DFT results

Within PBE0-D3(BJ)//ωB97X-D3(BJ), the gas-phase dissociation GaMe2(dmp) → GaMe2 + dmp (dmp: 3-dimethylaminopropyl) (remark: not checked against measurements) is found to have a 0 K bond dissociation energy of 3.67 eV. Within r2SCAN ΔSCF on r2SCAN+rVV10 geometries, an O atom (in CHO2; bonded to C, and to Al and Ru of the surface) of reacted HCOOH (split into CHO2 (on Al and Ru) and H (on Ru)) on bare RuAl(110) (coverage 1.00 per nm²) (remark: its lab check passed, but had no case like this; other products may be lower) is found to have an O 1s core-level binding energy relative to E_F (calibrated against one experimental peak) of 531.30 eV. The reaction O-Ta(NtBu)(NEt2)2* + H2O → O-Ta(NtBu)(NEt2)(OH)* + HNEt2 (co-reactant's ligand exchange; following O-H* + Ta(NtBu)(NEt2)3 → O-Ta(NtBu)(NEt2)2* + HNEt2; the grafted Ta is bonded to two O of the surface) on amorphous InGaZnO4 with 6.9 OH per nm² (1.16 nm² cell) was studied in rev-vdW-DF2//r2SCAN+rVV10 (remark: not checked against measurements; one patch of a glass that a learned potential made; the reference surface relaxed to a lower form), where its reactant adsorption energy (negative if bound) equals -0.90 eV, its reaction energy from separated reactants to separated products equals -0.16 eV, its reaction energy at the most stable site found, from separated reactants to separated products equals -0.25 eV, its reaction energy ΔE, separated reactants → adsorbed products (before desorption) equals -0.70 eV and its desorption energy of the gas-phase product equals 0.55 eV. Within a collision-limit estimate on PBE0-D3(BJ), the gas-phase reaction Te(OtBu)2 → Te(OtBu) + OtBu (remark: not checked against measurements) is found to have a log10 of the upper limit to the high-pressure-limit rate constant (s⁻¹) at 200 °C of -5.1, a log10 of the upper limit to the high-pressure-limit rate constant (s⁻¹) at 300 °C of -0.7 and a log10 of the upper limit to the high-pressure-limit rate constant (s⁻¹) at 400 °C of 2.5. Within DFT-r2SCAN, an iridium interstitial defect in 4H-SiC (No. 186) (net magnetization 0 μB (q = +3), 1 μB (q = +2)) (remark: one charge is never the lowest (negative U); the carrier changes its orbital on the way; such barriers missed their lab check, and real ones can be far lower) is found to have a nonradiative electron capture barrier in the Marcus approximation, charge state +3 before capture of 1.06 eV, a height of the crossing point above the initial-state minimum in the configuration coordinate diagram, hole capture at q = +2 of 0.07 eV and a Marcus-theory energy barrier to hole capture, initial charge +2 of 0.16 eV. Within r2SCAN+rVV10, the reaction O-H* + HfBr4 → O-HfBr3* + HBr (first ligand exchange) on alpha-cristobalite SiO2 (101) surface, single silanol coverage 4.9 /nm² (in-plane supercell area 1.63 nm²) (remark: this method missed its lab check on barriers; a lower path may exist) is found to have a surface reaction barrier from the adsorbed reactant, E_act of 0.71 eV, an E_TS − E(separated reactants) of -0.40 eV, a reverse barrier relative to an intermediate state of 0.63 eV and an overall reaction barrier, maximum energy rise from any state to a subsequent state, including product desorption of 0.71 eV. Within LAK on r2SCAN geometries, an O atom (bonded to 3 In and 1 Ga; 2.78 Å from the defect) at an O vacancy holding one H (charge -1; as H on metal; the missing O was bonded to 3 In and 1 Ga; nearest metals Ga at 1.6 Å, In at 1.7 Å, In at 2.3 Å, In at 2.5 Å and Ga at 3.7 Å) in a-In–Ga–Zn–O with cation ratio In:Ga:Zn = 3:2:1 (remark: such values missed their lab check; a learned potential made the glass; it may ionize in a larger cell; metals trap two of the electrons, and in HSE06 such forms are almost never as stable as charge +1) is found to have an electric quadrupole coupling constant C_Q of the O-17 nucleus of 2.66 MHz. the gas-phase reaction TaEtCl4 → TaHCl4 + C2H4 was studied in PBE0-D3(BJ) (remark: not checked against measurements), where its enthalpy of reaction at 298 K equals 135.5 kJ/mol and its entropy of reaction at 298 K and 1 bar equals 152 J/(mol K). Within PBEsol at r2SCAN's lattice, Bi on Si's site next to interstitial N in diamond cubic Si (Fd-3m) (charge +1, Cs symmetry) is found to have an average N–Si bond length (3 bonds of the defect N, 64-site supercell, single k-point) of 1.741 Å. The reaction O-H* + O-Hf(C5H5)(NMe2)2* → (O)2Hf(C5H5)(NMe2)* + HNMe2 (later ligand exchange; following O-H* + HfCp(NMe2)3 → O-Hf(C5H5)(NMe2)2* + HNMe2; the grafted Hf is bonded to two O of the surface) on monoclinic HfO2(-111) with hydroxyl coverages of 2.3 OH/nm² (terminal) and 2.3 OH/nm² (bridging) (in-plane supercell area 1.31 nm²) was studied in rev-vdW-DF2//r2SCAN+rVV10 (remark: not checked against measurements), where its reaction energy to the separated products equals 0.77 eV, its ΔE_rxn (adsorbed products, before desorption) equals 0.26 eV and its desorption energy of the gas-phase product equals 0.51 eV. Within harmonic transition-state theory on rev-vdW-DF2, CH3N* → CH3* + N* on the Al-terminated Al3Ta(110) surface (remark: this method missed its lab check on barriers) is found to have a log10 of the forward rate coefficient in s⁻¹ at 200 °C of -7.3, a log10 of the forward rate coefficient in s⁻¹ at 300 °C of -3.6, a log10 of the forward rate coefficient in s⁻¹ at 400 °C of -1.0 and a 300 °C reverse rate constant per site at unit coverages, log10(k/s⁻¹) of -2.7. the gas-phase dissociative electron attachment e⁻ + TiMeF → TiF⁻ + CH3 was studied in PBE0-D3(BJ)//ωB97X-D3(BJ) (remark: not checked against measurements), where its thermochemical reaction threshold ΔE(0 K) equals 1.86 eV. Within r2SCAN+rVV10, RuO4 adsorbed on a full inhibitor layer of hexafluoroacetylacetone (enol) (bound by Hhfac → C5HO2F6* + ½ H2; 2.7 per nm²) on clean copper (111) surface (in-plane cell area 1.48 nm²) (remark: the inhibitors move aside, over an unknown barrier) is found to have a shortest distance from the molecule's O to the surface's Cu of 1.95 Å, a vertical position of the precursor's Ru atom relative to the topmost non-hydrogen atom of the unperturbed layer, positive above of -3.1 Å and a total Bader charge of the adsorbed molecule of -1.95 e. Interstitial O at the I1 stacking fault on (0001) in Ru (No. 194) was studied in DFT-r2SCAN, where its Q_Bader(O), lowest-energy fault site equals -0.99 e, its nearest-neighbour distance of O at the lowest-energy site in the fault equals 1.92 Å, its Q_Bader(O), far from the fault equals -0.98 e, its shortest interatomic distance to O at a site far from the fault equals 1.875 Å and its defect relaxation volume away from the fault, in the bulk-like region equals 11.1 Å^3. a C vacancy near the interface of SiO2 on 4H-SiC(11-20) (0.8 Å into the 4H-SiC from interface 2, at a site bonded to 1 O + 3 Si) was studied in HISS (remark: one site in one model; the defect moves or rebonds away from this site; includes a wider rearrangement of the stack; a charge may be bound only by the small cell; an unsure charge correction; the same calculation in HSE06 missed its lab check), where its 0/-3 trap level above the valence band edge of 4H-SiC equals 3.21 eV. Within DD-PBE0 + transition-state theory with r2SCAN prefactors, an O vacancy in amorphous Ga-Zn oxide (Ga:Zn = 1:1) (162-atom sample no. 4) (remark: a learned potential made the glass; not checked against measurements; corrected for the glass's own relaxation) is found to have an E_a(D) of the defect (q = +2, 100–400 °C) of 1.91 eV and a log10 of the Arrhenius prefactor of the diffusivity in cm²/s for charge +2 between 100 and 400 °C of -1.5. Within PBE0-D3(BJ)//ωB97X-D3(BJ), the gas-phase dissociative ionization e⁻ + SnMe2(tBu) → SnMe2 + tBu⁺ + 2 e⁻ (remark: not checked against measurements) is found to have a thermochemical reaction threshold ΔE(0 K) of 7.97 eV. lanthanum-doped Hf0.5Zr0.5O2 in the polar Pca2_1 phase, La on 6.25% of cation sites with compensating V_O on 1.56% of O sites (coherently strained (001) film, +1% biaxial, disorder represented by one Hf15Zr15La2O63 quasirandom cell, single ferroelectric domain, 1-axis long, 3-axis parallel to the fluorite-referenced polarization) was studied in DFT-PBEsol (remark: not checked against measurements), where its piezoelectric modulus e33 equals -1.73 C/m2, its piezoelectric modulus e31 equals -2.05 C/m2, its piezoelectric modulus e32 equals -1.73 C/m2, its piezoelectric modulus e15 equals -0.45 C/m2 and its piezoelectric modulus e24 equals 0.57 C/m2. Within optB88-vdW//rev-vdW-DF2, the surface step H2O* + Br* → HBr* + OH* on the (110) face of tungsten (remark: not checked against measurements) is found to have an energy of reaction with all species adsorbed separately of 1.14 eV. Within ωB97M(2)//PBE0-D3(BJ), the gas-phase reaction GeH3(NEt2) → GeH3 + NEt2 (remark: not checked against measurements) is found to have a bond dissociation enthalpy at 298 K of 297.0 kJ/mol. Mo(CO)6 adsorbed on bare cubic TaN(100), distorted (in-plane cell area 1.54 nm²) was studied in transition-state theory on rev-vdW-DF2//r2SCAN+rVV10 (remark: not checked against measurements; a structure isn't fully relaxed; its electronic state is in doubt; the ideal slab's distortion is peculiar to this cell), where its molecular desorption activation energy from the local Arrhenius slope at 250 °C equals 2.91 eV, its log10 of the molecular desorption rate constant in s⁻¹ at 150 °C equals -12.8, its log10 of the molecular desorption rate constant in s⁻¹ at 250 °C equals -6.1, its log10 of the molecular desorption rate constant in s⁻¹ at 350 °C equals -1.6 and its log10 of the molecular desorption rate constant in s⁻¹ at 450 °C equals 1.6. SnS-structured SnS in the monolayer limit (subjected to +2% biaxial strain, after structural optimization of a polar input geometry) was studied in HSE06 on r2SCAN+rVV10 geometries (remark: not checked against measurements), where its zone-center VBM energy with the top-side vacuum level set to zero equals -5.235 eV and its E_CBM(0.80 Γ→Y) − E_vac (top side) equals -2.880 eV. the surface step NH3* + F* → NH2* + HF* on the (111) face of iridium was studied in r2SCAN+rVV10//rev-vdW-DF2 (remark: the same calculation in rev-vdW-DF2 missed its lab check; a lower minimum lies just before the saddle), where its transition-state energy relative to the separately adsorbed reactants equals 0.97 eV. Within HSE06//r2SCAN+rVV10, a rearranged form of amorphous Si3N4 with NH2 and NH, after adsorbing 5.2 HCl per nm² (1.16 nm² cell) (remark: a rebuilt layer, which a real surface needn't reach; one patch of a glass that a learned potential made) is found to have a valence band maximum of the slab's upper half relative to vacuum of -6.32 eV and a lowest empty level of the top half of the slab, measured from vacuum of -1.15 eV.